HSE06 gives chalcopyrite magnesium germanium diphosphide (+0.75% shear strain between [100] and [001]) an average nearest-neighbor distance ⟨d_NN⟩ of 2.382 Å, a shortest Ge–neighbor distance in the first coordination shell of 2.328 Å and a longest Ge–neighbour distance in the first coordination sphere of 2.334 Å.

r2SCAN gives ZnBeSe2 [I-42d] (+4.5% shear strain between [110] and [001]) an average nearest-neighbor distance ⟨d_NN⟩ of 2.280 Å, a shortest Zn–neighbor distance in the first coordination shell of 2.430 Å and a longest Zn–neighbour distance in the first coordination sphere of 2.460 Å.

r2SCAN gives CdZnTe2 [P3m1] (on the lattice of MgZnTe2) an average nearest-neighbor distance ⟨d_NN⟩ of 2.680 Å and an average distance from the Cd site to its 4 nearest neighbors of 2.786 Å.

r2SCAN predicts that Ta2B (ditantalum boride) [R3m] (on the lattice of Zr2B) has an average nearest-neighbor distance ⟨d_NN⟩ of 2.513 Å and a mean radius of the first coordination shell around the tantalum site of 2.998 Å.